First-principles data

With ωB97M-V//ωB97X-D3(BJ), we obtain for the ligand redistribution TiI4(g) + SiH2Cl2(g) → TiHI3(g) + SiHCl2I(g) (remark: not checked against measurements) a ΔH_rxn at 298 K of 80.3 kJ mol⁻¹, a Gibbs free energy of reaction at 100 °C and 1 bar of 68.1 kJ mol⁻¹, a Gibbs free energy of reaction at 200 °C and 1 bar of 64.1 kJ mol⁻¹, a Gibbs free energy of reaction at 300 °C and 1 bar of 59.9 kJ mol⁻¹ and a Gibbs free energy of reaction at 400 °C and 1 bar of 55.6 kJ mol⁻¹. With r²SCAN-D4//PBE0-D3(BJ), we obtain for the gas-phase reaction Ru(allyl)2(cod) + H2 → Ru(allyl)H(cod) + propene (cod: 1,5-cyclooctadiene) (remark: not checked against measurements; a species has a lower, rearranged form) an enthalpy of reaction at 298 K of 55.0 kJ mol⁻¹. Calculations on the gas-phase reaction CH3CHNH → CH2CHNH + H with ωB97M(2)//PBE0-D3(BJ) (remark: not checked against measurements) yield an enthalpy of reaction at 298 K of 387.3 kJ mol⁻¹. Calculations on the gas-phase reaction SiO → O + Si with PBE0-D3(BJ) (remark: not checked against measurements) yield an enthalpy of reaction at 298 K of 760.2 kJ mol⁻¹ and a reaction entropy at 298 K and 1 bar of 117 J/(mol K). Calculations on the gas-phase reaction VO(OiPr)3 + HF → VOF(OiPr)2 + iPrOH with ωB97M(2)//PBE0-D3(BJ) (remark: not checked against measurements) yield an enthalpy of reaction at 298 K of -16.3 kJ mol⁻¹. Calculations on the gas-phase reaction TiH(NEt2)3 → Ti(NEt2)2 + HNEt2 with ωB97M(2)//PBE0-D3(BJ) (remark: not checked against measurements) yield an enthalpy of reaction at 298 K of 256.3 kJ mol⁻¹. With ωB97M-V//PBE0-D3(BJ), we obtain for the gas-phase reaction PtCl2 → PtCl + Cl (remark: not checked against measurements; spin-orbit coupling is treated only roughly; the program warned about an electronic state) an enthalpy of reaction at 298 K of 326.2 kJ mol⁻¹. With ωB97M-V//PBE0-D3(BJ), we obtain for the gas-phase reaction Al(OEt)3 + HF → AlF(OEt)2 + EtOH (remark: not checked against measurements) an enthalpy of reaction at 298 K of -45.0 kJ mol⁻¹, a reaction Gibbs energy, ΔrG, at T = 298 K and p = 1 bar of -57 kJ mol⁻¹, a reaction Gibbs energy, ΔrG, at T = 500 K and p = 1 bar of -67 kJ mol⁻¹ and a reaction Gibbs energy, ΔrG, at T = 700 K and p = 1 bar of -77 kJ mol⁻¹. With PW6B95-D3(BJ)//ωB97X-D3(BJ), we obtain for the gas-phase reaction HfCpCl3 + Si(O)(OSiH3)2 → Hf(OSiCl(OSiH3)2)CpCl2 (second reactant: a molecular model of a silanone, which is an Si=O; surface modeled: silica) (remark: not checked against measurements) a ΔH_rxn at 298 K of -292.4 kJ mol⁻¹. Calculations on the gas-phase reaction Ba(acac)2 + H2O → Ba(OH)(acac) + Hacac (acac: acetylacetonato) with r²SCAN-D4//PBE0-D3(BJ) (remark: not checked against measurements) yield an enthalpy of reaction at 298 K of 97.2 kJ mol⁻¹. Calculations on the gas-phase addition of SiH2Cl2 to MoO2Br2 to form MoO(SiH2ClO)Br2Cl with PW6B95-D3(BJ)//ωB97X-D3(BJ) (remark: not checked against measurements) yield a ΔH_rxn at 298 K of -25.2 kJ mol⁻¹. Calculations on the gas-phase oxidative addition WCp2 + Si2H6 → W(SiH3)2Cp2 with PW6B95-D3(BJ)//ωB97X-D3(BJ) (remark: the same calculation in ωB97M-V missed its lab check on transition metals' reaction enthalpies; strong spin-orbit coupling is left out) yield a ΔH_rxn at 298 K of -239.2 kJ mol⁻¹. Calculations on the gas-phase reaction Sn(nPr)4 → SnH(nPr)3 + propene with r²SCAN-D4//PBE0-D3(BJ) (remark: not checked against measurements) yield an enthalpy of reaction at 298 K of 101.6 kJ mol⁻¹. With RPBE//PBE0-D3(BJ), we obtain for the gas-phase reaction TaH3Cp2 → TaH3Cp + Cp (remark: not checked against measurements) an enthalpy of reaction at 298 K of 378.6 kJ mol⁻¹. With r²SCAN-D4//PBE0-D3(BJ), we obtain for the gas-phase reaction Al(C2H5)2(EtCp) → Al(C2H5)2(CH3) + cyclo[C(CH2)CHCHCHCH] (remark: not checked against measurements) an enthalpy of reaction at 298 K of 159.5 kJ mol⁻¹. With PBE0-D3(BJ), we obtain for the gas-phase reaction SiH3(StBu) → SiH3(SH) + Me2C=CH2 (remark: not checked against measurements) an enthalpy of reaction at 298 K of 82.2 kJ mol⁻¹ and a reaction entropy at 298 K and 1 bar of 174 J/(mol K).